{"formula": "TiSn4S5Se5", "sg": "Cm", "case": "sheet, 2 layers", "xc": "HSE06+D3(BJ)", "remark": "doubtful", "ionization potential (IP) [eV]": 6.4}
{"formula": "InTiF₅ (010) surface", "sg": "Imm2", "case": "thickness t = 13.4 Å", "xc": "HSE12", "ionization potential (IP) [eV]": 7.2}
{"formula": "Sr₄O₃F₂ (001) surface", "sg": "C2/m", "case": "thickness t = 15.3 Å", "xc": "DFT-PBEsol", "ionization potential (IP) [eV]": 4.7}
{"formula": "MgLa₂VO₆ (112̄0) surface", "sg": "R3̄", "case": "thickness t = 11.1 Å", "xc": "HISS", "remark": "doubtful: this k-mesh is coarse for a metal", "ionization potential (IP) [eV]": 6.6}
{"formula": "Pb₅STe₄ (112̄0) surface", "sg": "R3̄m", "case": "thickness t = 9.0 Å", "xc": "HSEsol", "ionization potential (IP) [eV]": 5.1}
{"formula": "LiF2H", "sg": "R-3m", "case": "(10-10) surface, 5.2 Å film", "xc": "TM", "ionization potential (IP) [eV]": 8.4}
{"formula": "Cs₂SnCl₂I₂ (100) surface", "sg": "I4/mmm", "case": "thickness t = 13.8 Å", "xc": "PBEsol+D3", "ionization potential (IP) [eV]": 4.7}
{"formula": "scheelite-type calcium molybdate (101) surface", "case": "thickness t = 14.2 Å", "xc": "DFT-PBEsol", "ionization potential (IP) [eV]": 6.2}
{"formula": "tin dioxide (001) surface", "sg": "Fd3̄m", "case": "thickness t = 4.5 Å", "xc": "DFT-PBEsol", "ionization potential (IP) [eV]": 6.4, "experimental value": "SnO2 (P42/mnm): ionisation energy 8.6 eV"}
{"formula": "NaLi2LaP2", "sg": "P-3m1", "case": "(11-20) surface, 4.3 Å film", "xc": "DFT-r2SCAN", "ionization potential (IP) [eV]": 3.8}
{"formula": "NbSeI (110) surface", "sg": "F4̄3m", "case": "thickness t = 9.4 Å", "xc": "DFT-r2SCAN", "ionization potential (IP) [eV]": 4.9}
{"formula": "monoclinic zinc molybdate (110) surface", "case": "thickness t = 10.8 Å", "xc": "HISS", "ionization potential (IP) [eV]": 9.9}
{"formula": "AlSiO₃ (101̄0) surface", "sg": "P3̄1m", "case": "thickness t = 4.1 Å", "xc": "DFT-r2SCAN", "ionization potential (IP) [eV]": 5.9}
{"formula": "Al₂BAs₃ (010) surface", "sg": "Imm2", "case": "thickness t = 11.4 Å", "xc": "HISS+SOC", "ionization potential (IP) [eV]": 5.3}
{"formula": "TeSe₂", "sg": "R3̄m", "case": "atomically thin sheet, 3-layer-thick film", "xc": "TPSS", "ionization potential (IP) [eV]": 5.5}
{"formula": "Sc₂MoO₆ (001) surface", "sg": "P4₂/mnm", "case": "thickness t = 9.3 Å", "xc": "SCAN+rVV10", "ionization potential (IP) [eV]": 4.9}
{"formula": "WMo₄S₄Se₆", "sg": "Cm", "case": "atomically thin sheet, number of layers: 1", "xc": "rVV10", "remark": "doubtful", "ionization potential (IP) [eV]": 5.8}
{"formula": "Pb3Sn2Se2Te3", "sg": "C2/m", "case": "(100) surface, 6.4 Å film", "xc": "HSE12", "ionization potential (IP) [eV]": 4.7}
{"formula": "Sr₂TiO₃F₂ (100) surface", "sg": "P4/nmm", "case": "thickness t = 7.5 Å", "xc": "DFT-r2SCAN", "ionization potential (IP) [eV]": 5.9}
{"formula": "Ga₂BiSbO₈ (010) surface", "sg": "Cmmm", "case": "thickness t = 10.0 Å", "xc": "DFT-r2SCAN", "ionization potential (IP) [eV]": 8.0}
{"formula": "Na₅Cl₄Br (110) surface", "sg": "C2/m", "case": "thickness t = 7.6 Å", "xc": "r²SCAN+D4", "ionization potential (IP) [eV]": 6.7}
{"formula": "Rb₂HOBr (010) surface", "sg": "P2₁/m", "case": "thickness t = 8.8 Å", "xc": "mTASK", "ionization potential (IP) [eV]": 4.7}
{"formula": "MnTiF6", "sg": "Fm-3m", "case": "(001) surface, 4.0 Å film", "xc": "DFT-HSE06", "ionization potential (IP) [eV]": 8.6}
{"formula": "Na₂MgSnSe₄ (100) surface", "sg": "I4̄", "case": "thickness t = 6.9 Å", "xc": "DFT (LDA)", "ionization potential (IP) [eV]": 5.7}